Calculated properties

Pm-3m PdCu3(110) on Pnma GdAlO3(100) by r2SCAN+rVV10 -> minimum atom–atom distance between film and substrate 1.88 Å, interface dipole barrier 0.01 eV
MnIr(112)/SrCN2(01-12) by r2SCAN+rVV10 (remark: this method failed a lab check: work of separation) -> work of separation W_sep 1.43 J m⁻²
MgGeP2(110)/SrMg2Sb2(0001) heterojunction by r2SCAN+rVV10 with HSE06 band edges -> VBM of MgGeP2 relative to SrMg2Sb2 -0.84 eV, CBM of MgGeP2 relative to SrMg2Sb2 -0.05 eV
ErMg(100) on top of RbNdO2(10-14) by r2SCAN+rVV10 with HSE06 band edges (remark: this method failed a lab check: a barrier's change between two metals on one substrate; 4f levels left out) -> n-type barrier height 0.39 eV, p-type barrier height 4.40 eV
In0.625Al0.375As0.6875P0.3125/In0.375Ga0.625As0.9375P0.0625 on InP(001) by HSE06 + SOC -> CBM of In0.375Ga0.625As0.9375P0.0625 relative to In0.625Al0.375As0.6875P0.3125 -0.423 eV, VBM of In0.625Al0.375As0.6875P0.3125 relative to In0.375Ga0.625As0.9375P0.0625 -0.338 eV, computed band gap of In0.625Al0.375As0.6875P0.3125 1.405 eV, computed band gap of In0.375Ga0.625As0.9375P0.0625 0.644 eV
Ta(111)–1L-h-BN interface by r2SCAN+rVV10 -> unrelaxed interfacial cleavage energy 0.488 J m⁻², interfacial spacing 2.863 Å, contact work function 3.929 eV, vacuum level shift on adding the 2D layer -1.326 eV
β-Al0.5In0.5GaO3/β-Al0.75Ga1.25O3 heterojunction grown on β-Ga2O3(010) by a dielectric-dependent hybrid + SOC (remark: this method failed a lab check: barrier for holes) -> VBM of β-Al0.5In0.5GaO3 relative to β-Al0.75Ga1.25O3 0.212 eV
P4/mmm CoPt(001) on Pnma SrRuO3(010) by r2SCAN+rVV10 -> work of separation W_sep 4.05 J m⁻², minimum atom–atom distance between film and substrate 1.86 Å, ΔΦ (CoPt relative to SrRuO3) -0.39 eV
YMg(110)/tetragonal PbTiO3(100) by r2SCAN+rVV10 (remark: this method failed a lab check: work of separation) -> work of separation W_sep 2.54 J m⁻²
GaSb/Al0.25Ga0.75P0.25Sb0.75 heterojunction grown on GaAs0.1875Sb0.8125(001) by HSE06 + SOC -> CBM of Al0.25Ga0.75P0.25Sb0.75 relative to GaSb 0.046 eV, VBM of GaSb relative to Al0.25Ga0.75P0.25Sb0.75 0.301 eV, computed band gap of GaSb 0.662 eV, computed band gap of Al0.25Ga0.75P0.25Sb0.75 1.009 eV
HfRu/Ga2AsP(001) Schottky contact by r2SCAN -> specific interfacial energy 1.19 J m⁻²
YPd3(110)/Ag2O3(010) by r2SCAN+rVV10 (remark: this method failed a lab check: work of separation) -> work of separation W_sep 6.67 J m⁻²
Ti3C2Cl2–1L-GaTe interface by r2SCAN+rVV10 -> unrelaxed interfacial cleavage energy 0.216 J m⁻², interfacial spacing 3.616 Å, contact work function 4.532 eV, vacuum level shift on adding the 2D layer 0.051 eV
Al(100)–1L-MoTe2 interface by r2SCAN+rVV10 -> unrelaxed interfacial cleavage energy 0.423 J m⁻², interfacial spacing 3.256 Å, contact work function 4.400 eV, vacuum level shift on adding the 2D layer -0.036 eV
P4/nmm ZrSiS(001) on Pm-3m KHgF3(100) by r2SCAN+rVV10 with HSE06 band edges (remark: this method failed a lab check: a barrier's change between two metals on one substrate) -> n-type barrier height -0.01 eV, p-type barrier height 2.18 eV
Xe(110)/monoclinic Al2O3(100) heterojunction by r2SCAN+rVV10 with HSE06 band edges -> VBM of Xe relative to Al2O3 -0.15 eV, CBM of Xe relative to Al2O3 0.18 eV
ScSi(010) on top of BeTe(110) by r2SCAN+rVV10 with HSE06 band edges (remark: this method failed a lab check: a barrier's change between two metals on one substrate) -> n-type barrier height 1.26 eV, p-type barrier height 1.12 eV
Al3Ca/a-Al2O3 stack by r2SCAN (remark: a learned potential made the glass; this method failed a lab check: effective work function on HfO₂) -> gate electrode EWF 3.395 eV
amorphous SrO on 4H-SiC by dielectric-dependent PBE0 (remark: a learned potential made the glass) -> computed band-gap energy of the gate insulator 4.125 eV
SnO2(100)/PtS(110) heterojunction by r2SCAN+rVV10 with HSE06 band edges -> VBM of SnO2 relative to PtS -2.63 eV, CBM of SnO2 relative to PtS -1.34 eV
K(110) on top of LiYF4(101) (scheelite structure) by r2SCAN+rVV10 -> interfacial separation 1.85 Å
GaTe on HfS3 by r2SCAN+rVV10 with HSE06 band edges -> CBM of GaTe relative to HfS3 1.050 eV
Ba3SnO(111) on top of CaF2(111) by r2SCAN+rVV10 with HSE06 band edges (remark: this method failed a lab check: a barrier's change between two metals on one substrate) -> n-type barrier height 2.91 eV, p-type barrier height 6.58 eV
a-Ga0.9Sr0.1O1.45/4H-SiC interface by r2SCAN with hybrid band edges (remark: a learned potential made the glass) -> VBO (barrier for holes from 4H-SiC into Ga0.9Sr0.1O1.45) 2.651 eV
Pm-3n V3Sb(110) on Pnma Sb2Se3(100) by r2SCAN+rVV10 (remark: this method failed a lab check: work of separation) -> work of separation W_sep 3.72 J m⁻²
ZrSiSe(001)/MgAl2O4(100) by r2SCAN+rVV10 -> interface dipole barrier -0.12 eV
monolayer WSeTe stacked on monolayer WSi2N4 by r2SCAN+rVV10 with HSE06 band edges -> CBM of WSeTe relative to WSi2N4 -0.142 eV
interstitial F at the NiSi2(110)/Si(110) interface, incorporated dose: 1.59x10^14 at/cm2 by HSE06 (remark: another sort of site lies lower; a lone dopant may differ; an idealized interface; the same calculation in r2SCAN failed its lab check) -> ΔE_seg (bulk Si → interface) -0.89 eV, dopant energy at the interface relative to that in bulk NiSi2 -1.99 eV, dopant energy difference (NiSi2 interior minus Si interior) 1.10 eV, n-type SBH modulation by the interfacial dopant, relative to the undoped contact -0.21 eV
TaSi2/Si(100) Schottky contact, with Zn segregated at the interface by r2SCAN -> specific interfacial energy 1.62 J m⁻²
a-NbYO4/GaN interface by r2SCAN with hybrid band edges (remark: a learned potential made the glass) -> VBO (barrier for holes from GaN into NbYO4) 1.336 eV
NiTe2–1L-PdSe2 interface by r2SCAN+rVV10 -> unrelaxed interfacial cleavage energy 0.332 J m⁻², interfacial spacing 3.085 Å, contact work function 4.659 eV, vacuum level shift on adding the 2D layer 0.062 eV
YPt2(100) on top of SrMg2As2(0001) by r2SCAN+rVV10 with HSE06 band edges (remark: this method failed a lab check: a barrier's change between two metals on one substrate) -> n-type barrier height 0.94 eV, p-type barrier height 0.92 eV